DFT (PBEsol) gives MnBeZn2O4 [I-42m] (remark: without LO-TO splitting) a highest-frequency Γ mode without LO–TO splitting of 663 cm⁻¹.
DFT (PBEsol) predicts that TaNiCo4 [F-43m] (remark: without LO-TO splitting) has a highest-frequency Γ mode without LO–TO splitting of 425 cm⁻¹.
r2SCAN meta-GGA gives B2NSb [I-42d] (remark: without LO-TO splitting) a highest-frequency Γ mode without LO–TO splitting of 811 cm⁻¹.
SevenNet-0 (machine-learned potential) gives TiVC2 [R3m] (remark: without LO-TO splitting) a highest-frequency Γ mode without LO–TO splitting of 696 cm⁻¹.
PET-OMat-S (machine-learned potential) predicts that Pb4Cd2S3Se3 [C2/m] (under uniaxial strain of +2.25% in the [010] direction, other dimensions fixed) (remark: without LO-TO splitting) has a highest-frequency Γ mode without LO–TO splitting of 195 cm⁻¹.
DFT (PBEsol) predicts that Cd3N [P-6m2] (remark: without LO-TO splitting) has a highest-frequency Γ mode without LO–TO splitting of 345 cm⁻¹.
DFT-LDA gives PdCu2Sn2 [P-6m2] (remark: without LO-TO splitting) a highest-frequency Γ mode without LO–TO splitting of 247 cm⁻¹.
DFT-LDA gives GeSc2Te4 [R-3m] (+1.5% biaxial strain in the (0001) plane) (remark: without LO-TO splitting) a highest-frequency Γ mode without LO–TO splitting of 241 cm⁻¹.
r2SCAN meta-GGA predicts that BaCd2F6 [Immm] (remark: without LO-TO splitting) has a highest-frequency Γ mode without LO–TO splitting of 385 cm⁻¹.
DFT (PBEsol) predicts that Pt2NiZn [Cmmm] (remark: without LO-TO splitting) has a highest-frequency Γ mode without LO–TO splitting of 244 cm⁻¹.
MACE-MPA-0 (machine-learned potential) gives Mg2Sc6N [Fm-3m] (remark: without LO-TO splitting) a highest-frequency Γ mode without LO–TO splitting of 391 cm⁻¹.
DFT-LDA predicts that CsPbIrH6 [P3m1] (lattice fixed to that of RbPbIrH6) (remark: without LO-TO splitting) has a highest-frequency Γ mode without LO–TO splitting of 2077 cm⁻¹.